Formula  Symmetry  Case  Theory  Metalens zone efficiency at 365 nm [%]
cubic In₃GaO₆  Ia-3, no. 206  -  Meep, on r2SCAN with the gap of HSE06  66.3
monoclinic Ag₂Mg₂TeO₆  C2/m, no. 12  -  Meep, on r2SCAN with the gap of HSE06  53.6
rhombohedral Sc₃GaO₆  R-3, no. 148  -  Meep, on r2SCAN with the gap of HSE06  56.3
hexagonal Tl₃AsO₄  P6₃, no. 173  -  Meep, on r2SCAN with the gap of HSE06  82.7
orthorhombic La₃AlO₆  Cmc2₁, no. 36  -  Meep, on r2SCAN with the gap of HSE06  52.2
Pb6WO6(BO3)2  Cmcm  -  Meep, on r2SCAN+rVV10 with the gap of HSE06  82.6
wurtzite AlN  P63mc  -  Meep, on r2SCAN+rVV10 with the gap of HSE06  60.7
rhombohedral Sr₃LaNb₃O₁₂  R3, no. 146  gap: G0W0, wavelength: 365, pitch: 164, height: 292  Meep, on r2SCAN with the gap of G₀W₀@r2SCAN  69.8
orthorhombic Y₂ZnS₄  Pnma, no. 62  -  Meep, on r2SCAN with the gap of HSE06  87.3